- HfNi12Al3 (P4/mmm): DFT-r2SCAN ρλ product along the least favorable axis 34.8 ×10⁻¹⁶ Ω m², spin polarization of the current 12 %
- LaY2N3 (C2/m): DFT-r2SCAN compression modulus 153 GPa
- Hf2B3 (Cmcm): DFT-r2SCAN average Bader volume per Hf atom 12.7 Å^3, average Bader volume per B atom 10.0 Å^3
- TlAg3HfTe4 (P-43m): r²SCAN+rVV10 principal EFG component Vzz at the Tl site 0.00 ×10²¹ V/m², principal EFG component Vzz at the Ag site -2.98 ×10²¹ V/m², asymmetry parameter of the electric field gradient at Ag 0.00, principal EFG component Vzz at the Hf site 0.00 ×10²¹ V/m², principal EFG component Vzz at the Te site -10.6 ×10²¹ V/m², asymmetry parameter of the electric field gradient at Te 0.00
- MoCa2NaF8 (Cmmm, No. 65): r²SCAN+U shifted to the HSE06 gap energy at which direct absorption first reaches 1 per micrometre 7.44 eV, computed blueshift of the absorption onset from the bandgap 2.88 eV, energy at which direct absorption first reaches 10 per micrometre 8.21 eV, direct contribution to the absorption coefficient at 589 nm 0.00 per μm, theoretical maximum power conversion efficiency of a 0.5 μm thick solar cell from direct absorption 0.0 %
- Zn2CsSbBr8 (R-3, No. 148): r²SCAN+rVV10 me* 0.93 m_0
- CoFeMn6 (P4/mmm, No. 123): DFT-r2SCAN principal EFG component Vzz at the Fe site -1.26 ×10²¹ V/m², asymmetry parameter of the electric field gradient at Fe 0.00, principal EFG component Vzz at the Co site 0.06 ×10²¹ V/m², asymmetry parameter of the electric field gradient at Co 0.00, modulus of the cobalt nuclear quadrupole coupling e²Qq/h 0.602 MHz, highest Co NQR frequency 0.129 MHz
- BaCrO4 (P21/c): r²SCAN shifted to the HSE06 gap energy at which direct absorption first reaches 1 per micrometre 4.41 eV, computed blueshift of the absorption onset from the bandgap 0.04 eV, energy at which direct absorption first reaches 10 per micrometre 4.53 eV, direct contribution to the absorption coefficient at 589 nm 0.00 per μm, theoretical maximum power conversion efficiency of a 0.5 μm thick solar cell from direct absorption 0.0 %
- Ga2FeCl6 (C2/c, No. 15): r²SCAN+U+rVV10 atomic volume 25.0 Å3/atom
- La2Au4GeSi3 (P-4m2): DFT-r2SCAN plasma energy ħω_p 4.27 eV, rms band velocity at the Fermi level 6.72 ×10⁵ m/s, electrical resistivity times electron MFP 20.1 ×10⁻¹⁶ Ω m², minimum plasma frequency 3.02 eV, Drude plasma energy (maximum over directions) 4.78 eV, figure of merit ρλ along the optimal transport axis 16.4 ×10⁻¹⁶ Ω m²
- Y2PtCu (Pmc21): DFT-r2SCAN compression modulus 92 GPa
- BaC2O4 (P-1): r²SCAN shifted to the HSE06 gap n(589 nm) at 45° from c 1.51, n(589 nm) at 40° from the a axis 1.67, RI at 589 nm (vibration direction 39° from b) 1.82